Computed values

Task: estimate the RPBE//rev-vdW-DF2 result for CHNH2* → CHNH* + H* on the Si-terminated tetragonal WSi2(112) surface (remark: the surface itself rearranges).
Answer: activation barrier from the adsorbed reactant 0.79 eV

Task: estimate the rev-vdW-DF2 result for CH2NC(ads) → CHNC(ads) + H(ads) on the Co(0001) surface (remark: this method missed its lab check).
Answer: activation barrier from the adsorbed reactant 0.45 eV

Q: What does r²SCAN+rVV10//rev-vdW-DF2 give for loss of one Cl atom from adsorbed SiH3Cl to the surface, forming SiH3* and Cl*, on Si-terminated TiSi2 (C54) (111) (remark: the same calculation in rev-vdW-DF2 missed its lab check; a pose with a barely broken bond is lower)?
A: The activation barrier from the adsorbed reactant is 0.22 eV.

Q: What does r²SCAN+rVV10//rev-vdW-DF2 give for CH3CH(CH2)OH(ads) → CH3C(CH2)OH(ads) + H(ads) on the Rh(111) surface (remark: the same calculation in rev-vdW-DF2 missed its lab check; the slab's lower magnetic state isn't used)?
A: The activation barrier from the adsorbed reactant is 0.53 eV.

Task: estimate the optB88-vdW//rev-vdW-DF2 result for the reaction Ru(CH3C(CH)CHC(CH2)CH3)(dmpd)* → Ru(dmpd)* + CH3C(CH)CHC(CH2)CH3* on Ru(0001) (dmpd: 2,4-dimethylpentadienyl) (remark: the same calculation in rev-vdW-DF2 missed its lab check).
Answer: activation barrier from the adsorbed reactant 0.45 eV

Q: What does rev-vdW-DF2 give for the bond scission step c-[C(CC)CCH(O)CCHCH]* → c-[CCCH(O)CCHCH]* + C2* on Mo(111) (remark: this method missed its lab check; the saddle has no imaginary mode on a rigid slab; the barrier may be too low, as DFT didn't follow the whole path)?
A: The activation barrier from the adsorbed reactant is 0.95 eV.

Task: estimate the optB88-vdW//rev-vdW-DF2 result for the elementary step MoOI2* → MoI2* + O* on Si-terminated MoSi2(10-11) (hexagonal phase) (remark: the same calculation in rev-vdW-DF2 missed its lab check).
Answer: activation barrier from the adsorbed reactant 1.01 eV

Task: estimate the rev-vdW-DF2 result for the Al–F bond cleavage AlF* → Al* + F* on the Al/Co-terminated (110) face of CoAl (remark: this method missed its lab check).
Answer: activation barrier from the adsorbed reactant 1.45 eV and energy of the transition state relative to the gas-phase reactant -1.39 eV

Q: What does RPBE//rev-vdW-DF2 give for the bond-breaking step that turns adsorbed COOH into adsorbed CO2 plus hydrogen adatom on Co/Si-terminated CoSi(100)?
A: The activation barrier from the adsorbed reactant is 1.21 eV.

Task: estimate the RPBE//rev-vdW-DF2 result for the reaction Al(N(CH3)2)3Br* → Al(N(CH3)2)3* + Br* on Al-terminated γ-TiAl(110).
Answer: activation barrier from the adsorbed reactant 0.68 eV

Task: estimate the r²SCAN+rVV10//rev-vdW-DF2 result for the reaction SiCl4* → SiCl3* + Cl* on Si-terminated TaSi2(10-12) (remark: the same calculation in rev-vdW-DF2 missed its lab check).
Answer: activation barrier from the adsorbed reactant 0.58 eV and energy of the transition state relative to the gas-phase reactant 0.16 eV

Task: estimate the RPBE//rev-vdW-DF2 result for the splitting of adsorbed O2 into 2 adsorbed oxygen atoms on the iridium (111) surface carrying 2.9 CH2CHCH2 species per square nanometer (1.03 nm² cell).
Answer: activation barrier from the adsorbed reactant 0.11 eV, reverse activation barrier from the separately adsorbed products 2.24 eV and energy of the transition state less that on the clean surface, both relative to the gas 0.00 eV

Q: What does optB88-vdW//rev-vdW-DF2 give for the reaction AlH2(N(CH3)3)* → AlH2* + N(CH3)3* on Al-terminated θ-CuAl2(001) (remark: the same calculation in rev-vdW-DF2 missed its lab check)?
A: The activation barrier from the adsorbed reactant is 0.77 eV.

Q: What does r²SCAN+rVV10//rev-vdW-DF2 give for the reaction CH3CHCH* → CH2CHCH* + H* on Si-terminated CoSi2(111) (remark: the same calculation in rev-vdW-DF2 missed its lab check)?
A: The activation barrier from the adsorbed reactant is 1.35 eV.

Task: estimate the RPBE//rev-vdW-DF2 result for the reaction MoO(NH)Cl2* → MoONCl2* + H* on Mo/N-terminated β-Mo2N(001).
Answer: activation barrier from the adsorbed reactant 1.21 eV

Task: estimate the optB88-vdW//rev-vdW-DF2 result for the surface reaction cyclo[CH(CH2CH3)CH2CH2CH2CH2](ads) → cyclo[C(CH2CH3)CH2CH2CH2CH2](ads) + H(ads) on IrSi(011) (Si termination, b < a < c setting) (remark: the same calculation in rev-vdW-DF2 missed its lab check).
Answer: activation barrier from the adsorbed reactant 1.32 eV and energy of the transition state relative to the gas-phase reactant 0.52 eV

Q: What does RPBE//rev-vdW-DF2 give for the reaction BHCl* → BCl* + H* on Ni(111)?
A: The activation barrier from the adsorbed reactant is 0.07 eV.

Q: What does optB88-vdW//rev-vdW-DF2 give for CH2CHCHC(ads) → CHCHCHC(ads) + H(ads) on the W(110) surface (remark: the same calculation in rev-vdW-DF2 missed its lab check)?
A: The activation barrier from the adsorbed reactant is 0.28 eV.

Q: What does rev-vdW-DF2 give for the surface reaction SiCl2F* → SiCl2* + F* on the Si-terminated PtSi(011) surface (axes b < a < c) (remark: this method missed its lab check)?
A: The activation barrier from the adsorbed reactant is 0.62 eV.

Q: What does rev-vdW-DF2 give for CN(ads) → C(ads) + N(ads) on NiSi(111) with Ni/Si termination (remark: this method missed its lab check)?
A: The activation barrier from the adsorbed reactant is 1.30 eV.

Task: estimate the RPBE//rev-vdW-DF2 result for the surface reaction Ta(C2H4)Br4_ads → TaBr4_ads + C2H4_ads on Al3Ta(110), Al termination.
Answer: activation barrier from the adsorbed reactant 0.51 eV

Task: estimate the r²SCAN+rVV10//rev-vdW-DF2 result for the reaction SiCl3OH* → SiCl2OH* + Cl* on Si-terminated Mo3Si(110) (remark: the same calculation in rev-vdW-DF2 missed its lab check; DFT didn't follow the whole path).
Answer: activation barrier from the adsorbed reactant 0.28 eV and energy of the transition state relative to the gas-phase reactant -0.38 eV

Q: What does r²SCAN+rVV10//rev-vdW-DF2 give for CH3N(CH3)CH2CHN(CH3)CH3_ads → CH3N(CH3)CH2CHN(CH2)CH3_ads + H_ads on silicon-terminated NiSi2(111) (remark: the same calculation in rev-vdW-DF2 missed its lab check)?
A: The activation barrier from the adsorbed reactant is 1.09 eV.

Task: estimate the rev-vdW-DF2 result for CH3NH(ads) → CH3(ads) + NH(ads) on mixed-terminated (Al/Ir) IrAl(110) (remark: this method missed its lab check; a lower path, on which other bonds change too, may exist).
Answer: activation barrier from the adsorbed reactant 1.99 eV